LAK on r2SCAN geometries gives an O atom (bonded to 1 In, 1 Ga and 1 Zn; 3.04 Å from the defect) at an O vacancy holding two H (charge +2; as one H on metal and a hydroxyl; the missing O was bonded to 2 In and 1 Zn; nearest metals In at 2.1 Å, In at 2.1 Å, Zn at 2.6 Å, Zn at 3.6 Å and Zn at 3.6 Å) in low-density non-crystalline InGaZnO4 (mass density 5.53 g/cm³) (remark: such values missed their lab check; a learned potential made the glass) an electric quadrupole coupling constant C_Q of the O-17 nucleus of 5.16 MHz.

HSE06 on r2SCAN geometries gives an O atom (bonded to 2 In and 2 Zn; 3.99 Å from the defect) at interstitial H (charge -1; as a hydroxyl; nearest metals Zn at 2.4 Å, Zn at 2.5 Å, In at 2.6 Å, Zn at 2.7 Å and In at 2.9 Å) in amorphous In-Zn mixed oxide with a molar In-to-Zn ratio of 1:5 (remark: such values missed their lab check; a learned potential made the glass; it may ionize in a larger cell; metals trap two of the electrons, and in HSE06 such forms are almost never as stable as charge +1) an electric quadrupole coupling constant C_Q of the O-17 nucleus of 4.42 MHz.